Simulation summary

WC predicts that hexagonal FeSbV (P6₃/mmc, hexagonal) (+1.5% uniaxial strain along [1-100]) (remark: doubtful) has a net spin moment of 0.0 μB per atom.

r2SCAN gives orthorhombic MgN₄NiTh₂ (Pmm2, orthorhombic) (+4.5% shear strain between [001] and [100]) a mean NN distance of 2.178 Å, a minimum first-shell coordination distance d_min of Th of 2.283 Å and a distance from thorium to the furthest atom in its first coordination sphere of 2.914 Å.

HSE06 predicts that InAlS2 (I4/mcm) has a lowest zone-centre optic mode frequency (negative when imaginary) of 44.55 1/cm.

LDA gives rhombohedral CdF₆Ga (R3̄, rhombohedral) (remark: doubtful: it includes the strain energy of another functional's geometry) a formation energy of -2.2 eV per atom.

SevenNet-0 (machine-learned potential) predicts that tetragonal La₂N (P4/mmm, tetragonal) has a formation energy of -0.9 eV per atom.

PBEsol predicts that monoclinic Cu₂In₂Se₅Zn (Cm, monoclinic) has an average volume per atom of 24 Å³ per atom.

PET-OMat-S (machine-learned potential) gives Mg2PbS3 (P-3m1) a G_Hill of 40.11 GPa, a polycrystalline Young's modulus (Hill) of 99.84 GPa, a C11 of 111.5 GPa, a C12 of 39.23 GPa, a C13 of 39.44 GPa and a C33 of 128.1 GPa.

r²SCAN+D3(BJ) predicts that TeS2 (C2) (+6.75% shear strain between [001] and [010]) (remark: doubtful: it relaxed to a cell whose proportions differ from the given one's by over 8%) has a ΔE vs. the undeformed cell of 8.828 meV/atom and a shear component of the stress tensor of 1.525 GPa.

HSE06 predicts that orthorhombic BaBiCaGe (Pmmm, orthorhombic) (on the lattice of BaCaSnBi) has a mean density of states in a window of roughly ±0.2 eV centred on EF of 0.410 states/eV per atom and a Fermi-surface average of vF of 8.770 10⁵ m/s.

HSE06 predicts that orthorhombic Ca₂Sn₃ (Immm, orthorhombic) has a mean density of states in a window of roughly ±0.2 eV centred on EF of 0.435 states/eV per atom.

LDA predicts that cubic Fe₂Pr (Fd3̄m, cubic) (remark: doubtful) has a calculated band gap Eg of 0.0 eV.

PET-OMat-S (machine-learned potential) predicts that hexagonal LaZr₃ (P6̄m2, hexagonal) has a G_Hill of 26.83 GPa, a polycrystalline Young's modulus (Hill) of 70.29 GPa, a C11 of 99.63 GPa, a C12 of 47.67 GPa, a C13 of 36.93 GPa and a C33 of 112.3 GPa.